1. β-Si₃N₄, arsenic-for-silicon substitution (As_Si), charge 0, spin 1/2, about Cs symmetry, nucleus: N with 2 Si at 1.75 Å and 1 As at 1.85 Å, 1.85 Å from the atom with the most spin: r2SCAN on HSE06 geometries (remark: this charge is never the stable one; in a test radical the isotropic part was over 25% off the all-electron value) ¹⁴N isotropic hyperfine coupling constant 9.02 MHz, ¹⁴N anisotropic hyperfine constant b (A∥ = a + 2b) 1.55 MHz